Computed values

r2SCAN molecular dynamics run on fluorinated bixbyite Y2O3(111), with 9.3 F per nm², recoil ejection of O from the surface, PKA: O with 3 O–Y bonds to the surface, depth from topmost atom: 0.35 Å, E_PKA = 10.97 eV, direction: outward normal, cell: 1.94 nm², temperature: 0 K, one trajectory finished: O kinetic energy perpendicular to the surface at 50.41 fs = 1.82 eV, O kinetic energy perpendicular to the surface at 62.06 fs = 1.58 eV
r2SCAN molecular dynamics run on rearranged form of fluorinated β-Ga2O3(010), with terminal F and bridging F, recoil ejection of O from the surface, θ = 25° from the outward normal, φ random over open azimuths, O with 3 O-Ga surface bonds sitting 1.75 Å beneath the highest atom, E_R = 10.05 eV, 1.37 nm² cell, T = 0 K, one trajectory finished: O kinetic energy perpendicular to the surface at 5.84 fs = 7.15 eV, O kinetic energy perpendicular to the surface at 11.61 fs = 4.80 eV, O kinetic energy perpendicular to the surface at 19.47 fs = 2.32 eV, O kinetic energy perpendicular to the surface at 30.79 fs = 1.45 eV, O kinetic energy perpendicular to the surface at 42.23 fs = 1.02 eV, O kinetic energy perpendicular to the surface at 58.51 fs = 0.75 eV